Computed values

| compound | space group | method | result |
|---|---|---|---|
| ScZr2NiAu2Al3 | Amm2 | r2SCAN | minimum Ni–Al interatomic distance 2.55 angstrom; minimum Au–Al interatomic distance 2.64 angstrom; minimum Zr–Ni interatomic distance 2.69 angstrom; minimum Sc–Ni interatomic distance 2.73 angstrom |
| Tb3Ru4Al12 | P63/mmc | r2SCAN | minimum Ru–Al interatomic distance 2.38 angstrom; minimum Tb–Al interatomic distance 2.94 angstrom |